Relaxed structures from a DFT study of As substituting for Si at the coincidence interface of C54 TiSi2(001) with N-terminated TiN(111)

They can include metastable forms and reference structures, such as a clean host or a free molecule. Learned potentials proposed many of the starting structures, and made any amorphous part.

A periodic cell (AsN76Si79Ti97), relaxed in r2SCAN with the first 59 atoms held:
253
Lattice="11.873 4.1324 0 2.3153 12.3972 0 0.3063 0.0938 21.0042" pbc="T T T"
Ti 1.578 0.713 17.341
Ti 7.681 5.336 17.333
Ti 9.275 7.725 17.336
Ti 6.421 7.929 17.324
Ti 3.5 8.15 17.324
Ti 5.175 10.5 17.3
Ti 6.746 12.921 17.267
Ti 6.043 2.951 17.36
Ti 3.167 3.127 17.389
Ti 10.599 5.1 17.385
Ti 4.798 5.538 17.368
Ti 1.856 5.755 17.435
Ti 12.162 7.48 17.368
Ti 10.864 10.109 17.398
Ti 7.993 10.312 17.367
Ti 2.295 10.737 17.427
Ti 12.488 12.507 17.434
Ti 9.603 12.75 17.401
Ti 11.27 15.127 17.386
N 4.554 2.164 18.408
N 10.671 6.753 18.432
N 7.794 7.007 18.414
N 2.052 7.411 18.446
N 1.678 2.338 18.463
N 6.182 4.607 18.523
N 6.521 9.55 18.486
N 5.36 12.186 18.52
N 9.073 4.479 18.644
N 9.327 9.389 18.632
N 3.772 9.729 18.599
N 10.901 11.841 18.568
N 8.017 12.063 18.587
N 9.78 14.42 18.577
N 14.333 16.489 18.624
N 12.162 9.112 18.674
N 12.675 14.261 18.685
N 3.288 4.793 19.037
N 4.884 7.175 19.005
Ti 4.228 11.303 19.947
Si 6.691 12.444 19.869
Si 4.202 8.616 19.964
Ti 9.151 11.1 19.983
Si 9.044 5.598 20.117
Ti 6.818 7.095 20.14
Ti 11.35 15.359 20.13
Si 1.913 1.937 20.195
Ti 4.386 2.995 20.168
Si 6.701 4.378 20.225
Si 4.327 5.831 20.167
Ti 11.506 7.205 20.189
Si 9.211 8.439 20.199
Si 6.61 9.917 20.213
Si 9.079 14.273 20.209
Si 11.72 4.642 20.271
Ti 1.909 7.104 20.342
Si 11.635 9.757 20.302
Si 11.436 12.152 20.262
Si 13.279 13.705 20.264
Si 2.072 4.324 20.4
Ti 2.779 9.034 1.21
Si 7.541 11.797 1.235
Ti 5.226 13.216 1.185
Ti 9.96 4.914 1.281
Ti 5.216 4.971 1.308
Si 5.18 7.682 1.315
Ti 7.574 9.045 1.257
Si 9.971 10.414 1.348
Si 5.203 10.547 1.275
Si 2.746 11.755 1.266
Ti 9.919 13.169 1.275
Si 12.332 14.641 1.348
Si 0.538 2.235 1.406
Si 5.253 2.204 1.391
Si 7.536 3.506 1.371
Si 2.882 3.568 1.389
Si 2.92 6.318 1.37
Si 7.662 6.325 1.361
Si 9.927 7.629 1.377
Ti 12.384 9.069 1.458
Si 12.265 11.749 1.51
Ti 0.483 0.774 3.445
Si 2.862 2.169 3.421
Si 7.587 7.639 3.437
Ti 5.191 9.089 3.404
Si 2.854 10.465 3.393
Si 7.584 10.464 3.405
Si 5.164 11.806 3.407
Si 5.188 3.532 3.462
Si 9.882 3.539 3.487
Ti 2.822 4.942 3.497
Ti 7.565 4.915 3.507
Si 9.964 6.316 3.47
Si 5.206 6.361 3.509
Si 12.291 7.631 3.511
Si 2.79 7.663 3.494
Ti 9.975 9.031 3.488
Si 9.925 11.762 3.482
Ti 7.537 13.181 3.483
Ti 12.319 13.214 3.529
Si 9.95 14.568 3.499
Si 12.389 10.482 3.582
Si 11.038 5.436 5.509
Si 6.38 8.27 5.45
Si 3.943 9.805 5.511
Si 8.773 9.805 5.488
Si 4.106 12.557 5.513
Si 3.931 1.545 5.602
Ti 1.575 2.805 5.627
Si 3.961 4.071 5.551
Si 1.587 5.44 5.634
Si 6.294 5.521 5.623
Si 11.178 8.394 5.633
Si 1.794 8.538 5.64
Ti 6.386 11.07 5.629
Si 8.773 12.507 5.599
Ti 13.492 15.229 5.598
Ti 6.367 2.824 5.679
Si 8.771 4.235 5.652
Ti 8.75 6.977 5.672
Ti 11.143 11.028 5.745
Si 11.078 13.816 5.692
Ti 3.998 7.073 5.794
Si 7.712 8.91 7.347
Si 10.908 6.805 7.492
Si 5.098 9.122 7.527
Si 13.25 11.176 7.517
Si 11.127 4.136 7.691
Si 4.144 5.037 7.679
Ti 6.297 6.931 7.721
Ti 8.884 11.027 7.698
Ti 3.924 11.323 7.665
Si 1.814 4.09 7.83
Si 11.122 12.472 7.83
Si 8.971 13.734 7.785
Ti 11.091 15.24 7.833
Si 6.554 4.334 7.897
Si 8.632 5.55 7.888
Si 13.444 14.047 7.897
Si 4.372 1.907 7.973
Si 11.194 9.513 7.974
Si 1.408 1.662 8.103
As 6.385 11.912 8.098
Si 3.682 7.32 8.503
Si 3.459 9.634 9.437
Si 8.155 7.138 9.539
Si 9.393 9.173 9.49
Ti 3.172 3.122 9.934
Ti 10.52 5.129 9.928
Ti 1.897 5.788 9.869
Ti 12.138 7.565 9.919
Si 5.843 8.195 9.851
Si 7.539 10.809 9.875
Ti 6.08 2.902 10.002
Ti 4.964 5.556 9.981
Si 3.894 12.235 9.976
Ti 12.537 12.595 9.98
Ti 9.7 12.659 9.992
Si 11.326 15.157 10.274
N 6.594 9.563 10.785
N 12.022 4.197 11.041
N 3.339 4.856 11.021
N 4.565 2.231 11.128
N 1.694 2.5 11.149
N 10.714 6.753 11.1
N 1.986 7.433 11.122
N 12.325 9.168 11.135
N 8.125 11.923 11.11
N 9.834 14.402 11.148
N 9.134 4.297 11.2
N 6.223 4.56 11.17
N 7.853 6.97 11.246
N 5.046 7.262 11.151
N 9.439 9.388 11.227
N 3.616 9.789 11.187
N 11.046 11.822 11.152
N 5.151 12.213 11.19
N 12.563 14.213 11.196
Ti 3.075 1.506 12.286
Ti 9.261 6.033 12.327
Ti 3.377 6.519 12.286
Ti 10.844 8.414 12.31
Ti 2.131 9.059 12.338
Ti 12.35 10.814 12.316
Ti 6.583 11.323 12.341
Ti 8.207 13.664 12.32
Ti 7.542 3.682 12.407
Ti 4.66 3.92 12.395
Ti 1.862 4.14 12.375
Ti 12.145 5.852 12.353
Ti 6.351 6.215 12.37
Ti 7.943 8.649 12.374
Ti 4.991 8.885 12.387
Ti 9.575 11.04 12.375
Ti 3.721 11.466 12.437
Ti 12.842 15.809 12.448
Ti 11.108 13.434 12.489
N 1.577 0.766 13.632
N 6.059 2.934 13.615
N 3.179 3.158 13.627
N 10.608 5.108 13.612
N 7.72 5.317 13.63
N 4.794 5.557 13.614
N 1.921 5.784 13.619
N 12.201 7.52 13.61
N 9.311 7.71 13.6
N 6.423 7.928 13.592
N 3.523 8.143 13.6
N 10.909 10.094 13.639
N 8.014 10.322 13.577
N 5.146 10.531 13.6
N 12.512 12.484 13.644
N 9.613 12.717 13.633
N 6.739 12.943 13.591
N 2.266 10.719 13.662
N 11.282 15.115 13.672
Ti 4.562 2.225 14.842
Ti 7.781 6.979 14.849
Ti 4.927 7.196 14.832
Ti 8.15 11.964 14.827
Ti 5.246 12.189 14.825
Ti 1.683 2.441 14.872
Ti 11.934 4.157 14.914
Ti 9.088 4.377 14.879
Ti 6.185 4.593 14.915
Ti 3.313 4.832 14.9
Ti 10.681 6.768 14.866
Ti 2.036 7.406 14.909
Ti 12.292 9.171 14.882
Ti 9.404 9.392 14.854
Ti 6.522 9.59 14.855
Ti 3.645 9.822 14.861
Ti 11.021 11.776 14.938
Ti 12.661 14.162 14.911
Ti 9.771 14.385 14.887
N 6.645 11.254 16.05
N 3.061 1.489 16.077
N 7.578 3.649 16.122
N 4.669 3.88 16.125
N 1.801 4.101 16.134
N 12.072 5.823 16.113
N 9.191 6.046 16.117
N 6.275 6.253 16.112
N 3.406 6.473 16.145
N 10.79 8.459 16.11
N 7.895 8.653 16.079
N 5.026 8.845 16.074
N 9.502 11.057 16.146
N 3.772 11.461 16.126
N 8.26 13.67 16.081
N 2.139 9.078 16.151
N 12.4 10.831 16.165
N 11.134 13.452 16.157
N 12.777 15.819 16.158

A periodic cell (N76Si80Ti97), relaxed in r2SCAN with the first 59 atoms held:
253
Lattice="11.873 4.1324 0 2.3153 12.3972 0 0.3063 0.0938 21.0042" pbc="T T T"
Ti 1.578 0.713 17.341
Ti 7.681 5.336 17.333
Ti 9.275 7.725 17.336
Ti 6.421 7.929 17.324
Ti 3.5 8.15 17.324
Ti 5.175 10.5 17.3
Ti 6.746 12.921 17.267
Ti 6.043 2.951 17.36
Ti 3.167 3.127 17.389
Ti 10.599 5.1 17.385
Ti 4.798 5.538 17.368
Ti 1.856 5.755 17.435
Ti 12.162 7.48 17.368
Ti 10.864 10.109 17.398
Ti 7.993 10.312 17.367
Ti 2.295 10.737 17.427
Ti 12.488 12.507 17.434
Ti 9.603 12.75 17.401
Ti 11.27 15.127 17.386
N 4.554 2.164 18.408
N 10.671 6.753 18.432
N 7.794 7.007 18.414
N 2.052 7.411 18.446
N 1.678 2.338 18.463
N 6.182 4.607 18.523
N 6.521 9.55 18.486
N 5.36 12.186 18.52
N 9.073 4.479 18.644
N 9.327 9.389 18.632
N 3.772 9.729 18.599
N 10.901 11.841 18.568
N 8.017 12.063 18.587
N 9.78 14.42 18.577
N 14.333 16.489 18.624
N 12.162 9.112 18.674
N 12.675 14.261 18.685
N 3.288 4.793 19.037
N 4.884 7.175 19.005
Ti 4.228 11.303 19.947
Si 6.691 12.444 19.869
Si 4.202 8.616 19.964
Ti 9.151 11.1 19.983
Si 9.044 5.598 20.117
Ti 6.818 7.095 20.14
Ti 11.35 15.359 20.13
Si 1.913 1.937 20.195
Ti 4.386 2.995 20.168
Si 6.701 4.378 20.225
Si 4.327 5.831 20.167
Ti 11.506 7.205 20.189
Si 9.211 8.439 20.199
Si 6.61 9.917 20.213
Si 9.079 14.273 20.209
Si 11.72 4.642 20.271
Ti 1.909 7.104 20.342
Si 11.635 9.757 20.302
Si 11.436 12.152 20.262
Si 13.279 13.705 20.264
Si 2.072 4.324 20.4
Ti 2.778 9.035 1.21
Si 7.541 11.796 1.23
Ti 5.226 13.217 1.182
Ti 9.96 4.914 1.283
Ti 5.216 4.971 1.309
Si 5.179 7.68 1.315
Ti 7.574 9.043 1.253
Si 9.971 10.416 1.349
Si 5.2 10.547 1.273
Si 2.745 11.756 1.267
Ti 9.919 13.17 1.275
Si 0.539 2.234 1.407
Si 5.254 2.207 1.391
Si 7.537 3.507 1.373
Si 2.88 3.565 1.393
Si 2.919 6.317 1.374
Si 7.661 6.324 1.362
Si 9.928 7.626 1.378
Si 12.332 14.64 1.35
Ti 12.384 9.068 1.459
Si 12.265 11.749 1.512
Ti 0.483 0.776 3.448
Si 2.873 2.166 3.43
Si 7.59 7.64 3.436
Ti 5.187 9.089 3.401
Si 2.85 10.468 3.398
Si 7.585 10.462 3.392
Si 5.158 11.808 3.398
Si 5.189 3.53 3.465
Si 9.881 3.538 3.49
Ti 2.824 4.939 3.503
Ti 7.565 4.917 3.51
Si 9.967 6.314 3.475
Si 5.205 6.36 3.51
Si 12.296 7.629 3.512
Si 2.786 7.662 3.496
Ti 9.978 9.029 3.486
Si 9.924 11.765 3.483
Ti 7.54 13.179 3.477
Ti 12.317 13.212 3.533
Si 9.948 14.569 3.499
Si 12.387 10.481 3.583
Si 6.371 8.265 5.443
Si 11.051 5.442 5.521
Si 3.935 9.796 5.517
Si 8.771 9.813 5.474
Si 4.121 12.557 5.517
Si 3.951 1.521 5.62
Ti 1.585 2.805 5.629
Si 3.973 4.074 5.564
Si 1.585 5.442 5.633
Si 6.292 5.523 5.63
Si 11.173 8.383 5.636
Si 1.79 8.538 5.649
Ti 6.379 11.052 5.602
Si 8.74 12.504 5.609
Ti 13.486 15.231 5.604
Ti 6.371 2.83 5.679
Si 8.774 4.242 5.654
Ti 8.749 6.982 5.673
Ti 11.138 11.025 5.745
Si 11.068 13.814 5.693
Ti 3.993 7.068 5.792
Si 7.698 8.937 7.332
Si 10.937 6.781 7.513
Si 5.17 9.208 7.532
Si 13.249 11.171 7.522
Si 11.111 4.142 7.7
Si 4.111 5.028 7.709
Ti 6.289 6.954 7.719
Ti 8.886 11.031 7.696
Ti 3.893 11.32 7.661
Si 1.783 4.109 7.829
Si 11.115 12.479 7.827
Si 8.935 13.709 7.781
Ti 11.068 15.243 7.829
Si 6.548 4.362 7.893
Si 8.63 5.567 7.889
Si 13.424 14.049 7.903
Si 4.323 1.824 8.02
Si 11.157 9.489 7.954
Si 6.371 11.867 8.031
Si 1.68 1.655 8.063
Si 3.706 7.341 8.493
Si 3.463 9.633 9.434
Si 8.149 7.153 9.54
Si 9.352 9.206 9.498
Si 7.47 10.852 9.848
Ti 3.179 3.136 9.934
Ti 10.516 5.116 9.941
Ti 1.91 5.792 9.871
Ti 12.159 7.553 9.931
Si 5.829 8.207 9.858
Ti 6.072 2.904 9.984
Ti 4.972 5.564 9.984
Si 3.909 12.223 9.959
Ti 12.528 12.591 9.981
Ti 9.687 12.651 9.991
Si 11.316 15.153 10.27
N 6.593 9.564 10.8
N 12.028 4.198 11.035
N 3.343 4.865 11.028
N 4.565 2.235 11.132
N 1.695 2.499 11.146
N 10.718 6.751 11.097
N 1.984 7.434 11.12
N 12.326 9.163 11.123
N 11.041 11.82 11.15
N 8.121 11.924 11.109
N 9.827 14.402 11.143
N 9.13 4.295 11.197
N 6.222 4.56 11.169
N 7.854 6.969 11.246
N 5.045 7.263 11.158
N 9.443 9.386 11.236
N 3.613 9.792 11.186
N 5.154 12.217 11.187
N 12.557 14.212 11.192
Ti 3.073 1.508 12.285
Ti 9.261 6.034 12.328
Ti 3.376 6.523 12.288
Ti 10.844 8.412 12.307
Ti 2.129 9.059 12.334
Ti 12.348 10.811 12.313
Ti 6.586 11.32 12.341
Ti 8.203 13.666 12.316
Ti 7.54 3.683 12.404
Ti 4.661 3.923 12.394
Ti 1.864 4.141 12.378
Ti 12.145 5.848 12.354
Ti 6.351 6.217 12.372
Ti 7.942 8.651 12.372
Ti 4.992 8.887 12.387
Ti 9.57 11.04 12.375
Ti 3.72 11.47 12.43
Ti 12.841 15.807 12.446
Ti 11.105 13.432 12.488
N 1.578 0.765 13.631
N 6.058 2.935 13.614
N 3.18 3.159 13.628
N 10.607 5.106 13.612
N 7.719 5.317 13.63
N 4.794 5.558 13.615
N 1.92 5.785 13.619
N 12.201 7.52 13.609
N 9.311 7.709 13.6
N 6.423 7.93 13.593
N 3.521 8.146 13.601
N 10.908 10.095 13.638
N 8.013 10.321 13.578
N 5.145 10.533 13.6
N 12.511 12.484 13.641
N 9.611 12.718 13.633
N 6.739 12.944 13.591
N 2.266 10.719 13.66
N 11.281 15.114 13.669
Ti 4.562 2.227 14.841
Ti 7.781 6.978 14.849
Ti 4.926 7.197 14.834
Ti 8.151 11.965 14.827
Ti 5.246 12.19 14.824
Ti 1.683 2.442 14.872
Ti 11.934 4.157 14.912
Ti 9.087 4.377 14.877
Ti 6.185 4.593 14.916
Ti 3.312 4.833 14.9
Ti 10.682 6.768 14.866
Ti 2.034 7.406 14.907
Ti 12.291 9.172 14.883
Ti 9.404 9.391 14.853
Ti 6.522 9.59 14.856
Ti 3.643 9.823 14.861
Ti 11.021 11.776 14.938
Ti 12.66 14.163 14.91
Ti 9.771 14.385 14.886
N 6.645 11.255 16.049
N 3.061 1.49 16.078
N 7.578 3.65 16.122
N 4.668 3.88 16.125
N 1.8 4.101 16.134
N 12.072 5.822 16.112
N 9.191 6.046 16.116
N 6.274 6.253 16.112
N 3.405 6.474 16.145
N 10.789 8.458 16.11
N 7.895 8.653 16.079
N 5.026 8.846 16.074
N 9.502 11.057 16.146
N 3.772 11.461 16.125
N 8.259 13.671 16.081
N 2.139 9.078 16.151
N 12.4 10.831 16.165
N 11.134 13.452 16.157
N 12.777 15.819 16.157

A periodic cell (AsN76Si79Ti97), relaxed in r2SCAN with the first 59 atoms held:
253
Lattice="11.873 4.1324 0 2.3153 12.3972 0 0.3063 0.0938 21.0042" pbc="T T T"
Ti 1.578 0.713 17.341
Ti 7.681 5.336 17.333
Ti 9.275 7.725 17.336
Ti 6.421 7.929 17.324
Ti 3.5 8.15 17.324
Ti 5.175 10.5 17.3
Ti 6.746 12.921 17.267
Ti 6.043 2.951 17.36
Ti 3.167 3.127 17.389
Ti 10.599 5.1 17.385
Ti 4.798 5.538 17.368
Ti 1.856 5.755 17.435
Ti 12.162 7.48 17.368
Ti 10.864 10.109 17.398
Ti 7.993 10.312 17.367
Ti 2.295 10.737 17.427
Ti 12.488 12.507 17.434
Ti 9.603 12.75 17.401
Ti 11.27 15.127 17.386
N 4.554 2.164 18.408
N 10.671 6.753 18.432
N 7.794 7.007 18.414
N 2.052 7.411 18.446
N 1.678 2.338 18.463
N 6.182 4.607 18.523
N 6.521 9.55 18.486
N 5.36 12.186 18.52
N 9.073 4.479 18.644
N 9.327 9.389 18.632
N 3.772 9.729 18.599
N 10.901 11.841 18.568
N 8.017 12.063 18.587
N 9.78 14.42 18.577
N 14.333 16.489 18.624
N 12.162 9.112 18.674
N 12.675 14.261 18.685
N 3.288 4.793 19.037
N 4.884 7.175 19.005
Ti 4.228 11.303 19.947
Si 6.691 12.444 19.869
Si 4.202 8.616 19.964
Ti 9.151 11.1 19.983
Si 9.044 5.598 20.117
Ti 6.818 7.095 20.14
Ti 11.35 15.359 20.13
Si 1.913 1.937 20.195
Ti 4.386 2.995 20.168
Si 6.701 4.378 20.225
Si 4.327 5.831 20.167
Ti 11.506 7.205 20.189
Si 9.211 8.439 20.199
Si 6.61 9.917 20.213
Si 9.079 14.273 20.209
Si 11.72 4.642 20.271
Ti 1.909 7.104 20.342
Si 11.635 9.757 20.302
Si 11.436 12.152 20.262
Si 13.279 13.705 20.264
Si 2.072 4.324 20.4
Ti 2.792 9.056 1.199
Ti 7.587 9.055 1.248
Si 7.556 11.814 1.219
Ti 5.239 13.243 1.175
Ti 9.976 4.936 1.282
Ti 5.227 4.98 1.305
Si 5.194 7.699 1.3
Si 9.974 10.431 1.339
Si 5.206 10.565 1.265
Si 2.756 11.771 1.277
Ti 9.938 13.192 1.271
Si 12.347 14.671 1.333
Si 5.273 2.239 1.4
Si 0.555 2.254 1.418
Si 7.548 3.537 1.368
Si 2.884 3.578 1.401
Si 2.924 6.314 1.359
Si 7.681 6.345 1.362
Si 9.942 7.64 1.381
Ti 12.394 9.079 1.459
Si 12.282 11.755 1.502
Si 2.82 7.688 3.433
Ti 5.227 9.104 3.388
Si 2.886 10.469 3.418
Si 7.643 10.481 3.354
Si 5.163 11.85 3.361
Ti 0.502 0.789 3.459
Si 2.905 2.193 3.453
Si 5.177 3.55 3.501
Si 9.91 3.551 3.484
Ti 7.596 4.941 3.509
Ti 2.85 4.961 3.514
Si 10.009 6.331 3.474
Si 5.266 6.38 3.472
Si 7.598 7.662 3.45
Si 12.31 7.665 3.544
Ti 9.998 9.062 3.479
Si 9.966 11.788 3.484
Ti 7.563 13.198 3.469
Ti 12.317 13.246 3.483
Si 9.961 14.611 3.491
Si 12.4 10.496 3.572
Si 11.11 5.511 5.544
Si 6.457 8.409 5.51
Si 1.822 8.58 5.504
Si 4.035 9.787 5.532
Si 8.776 9.8 5.531
Ti 6.44 11.193 5.472
Si 4.123 12.526 5.528
Si 3.963 1.497 5.637
Ti 1.63 2.827 5.635
Si 8.814 4.255 5.633
Si 1.572 5.473 5.638
Si 6.323 5.574 5.63
Si 11.2 8.518 5.641
Si 8.827 12.55 5.599
Ti 13.518 15.272 5.622
Ti 6.378 2.876 5.705
Si 4.024 4.26 5.673
Ti 8.823 6.988 5.666
Ti 4.021 7.055 5.662
Ti 11.191 11.111 5.734
Si 11.12 13.878 5.657
Si 1.776 7.19 7.439
Si 11.092 6.937 7.46
Si 6.338 9.78 7.521
Si 8.432 8.548 7.607
Ti 6.368 7.045 7.704
Ti 8.767 11.067 7.712
Ti 4.031 11.204 7.666
Si 4.645 2.946 7.789
As 11.285 4.07 7.823
Si 3.784 5.697 7.791
Si 11.055 12.608 7.783
Si 8.838 13.769 7.823
Si 13.473 13.886 7.843
Ti 11.148 15.269 7.828
Si 2.392 1.542 7.864
Si 1.714 3.995 7.874
Si 6.605 4.422 7.892
Si 8.701 5.559 7.854
Si 4.292 8.572 7.853
Si 6.434 12.17 7.884
Si 11.469 10.253 8.321
Si 9.63 9.302 9.506
Si 8.093 7.047 9.561
Si 3.264 9.74 9.582
Ti 1.883 5.792 9.823
Si 5.747 8.216 9.845
Si 7.421 10.858 9.83
Si 3.927 12.285 9.943
Ti 12.568 12.536 9.909
Ti 6.1 2.907 10.01
Ti 3.176 3.083 9.954
Ti 10.459 5.115 9.959
Ti 4.982 5.545 9.999
Ti 12.094 7.586 9.958
Ti 9.678 12.631 9.994
Si 11.325 15.132 10.283
N 6.545 9.564 10.769
N 12.025 4.205 11.012
N 3.345 4.84 11.018
N 4.574 2.215 11.112
N 1.666 2.481 11.126
N 10.693 6.737 11.12
N 5.002 7.242 11.122
N 2.006 7.417 11.096
N 12.328 9.146 11.136
N 8.102 11.911 11.104
N 9.117 4.286 11.205
N 6.224 4.57 11.165
N 9.406 9.378 11.228
N 11.026 11.818 11.18
N 5.15 12.207 11.188
N 12.547 14.193 11.209
N 9.839 14.385 11.15
N 7.846 6.978 11.252
N 3.605 9.796 11.279
Ti 3.073 1.507 12.297
Ti 12.136 5.855 12.346
Ti 3.362 6.511 12.265
Ti 10.826 8.405 12.332
Ti 2.096 9.041 12.349
Ti 12.341 10.805 12.305
Ti 6.57 11.317 12.337
Ti 8.199 13.652 12.323
Ti 7.532 3.681 12.412
Ti 4.668 3.912 12.397
Ti 1.872 4.138 12.358
Ti 9.255 6.029 12.351
Ti 6.34 6.217 12.394
Ti 7.928 8.651 12.361
Ti 4.984 8.864 12.404
Ti 9.546 11.03 12.378
Ti 3.716 11.474 12.432
Ti 11.096 13.42 12.482
Ti 12.833 15.803 12.458
N 1.569 0.765 13.632
N 6.055 2.925 13.618
N 3.175 3.153 13.624
N 10.602 5.102 13.618
N 7.71 5.311 13.638
N 4.785 5.554 13.612
N 1.911 5.778 13.616
N 12.199 7.515 13.61
N 9.3 7.71 13.606
N 6.41 7.927 13.597
N 3.511 8.133 13.604
N 10.902 10.092 13.638
N 8.003 10.317 13.579
N 5.134 10.53 13.605
N 12.502 12.477 13.646
N 9.607 12.709 13.637
N 6.734 12.937 13.594
N 2.26 10.715 13.665
N 11.277 15.109 13.673
Ti 4.557 2.222 14.84
Ti 7.77 6.979 14.843
Ti 4.917 7.188 14.842
Ti 8.142 11.961 14.831
Ti 5.241 12.191 14.831
Ti 1.673 2.437 14.875
Ti 11.928 4.155 14.917
Ti 9.078 4.373 14.883
Ti 6.176 4.588 14.917
Ti 3.306 4.825 14.892
Ti 10.671 6.758 14.871
Ti 2.03 7.4 14.913
Ti 12.286 9.163 14.882
Ti 9.399 9.388 14.858
Ti 6.518 9.586 14.852
Ti 3.634 9.822 14.866
Ti 11.018 11.77 14.935
Ti 12.655 14.158 14.916
Ti 9.766 14.384 14.889
N 3.059 1.489 16.077
N 7.574 3.647 16.125
N 4.664 3.877 16.126
N 1.798 4.101 16.134
N 12.068 5.821 16.114
N 9.185 6.045 16.12
N 6.272 6.25 16.114
N 3.402 6.467 16.147
N 10.787 8.455 16.109
N 7.892 8.651 16.08
N 5.022 8.843 16.074
N 9.498 11.056 16.146
N 6.64 11.251 16.051
N 3.769 11.461 16.127
N 8.257 13.669 16.08
N 2.135 9.073 16.153
N 12.396 10.826 16.166
N 11.129 13.448 16.158
N 12.772 15.819 16.157
